DFT results

1. RuCp2 adsorbed on β-Si3N4(0001) with 6.0 Si-H and 6.0 NH per nm², intact molecule, surface coverage 0.67 nm^-2: r2SCAN+rVV10 shortest adsorbate-surface H···H contact (non-bonded) 2.01 Å, largest change in Ru-C bond length on adsorption 0.015 Å
2. SiHMe3 adsorbed on θ-TaN(0001), with a full layer of NH in the places of the next N, intact molecule, surface coverage 1.12 nm^-2: r2SCAN+rVV10 (remark: an idealized termination) shortest adsorbate-surface H···H contact (non-bonded) 2.08 Å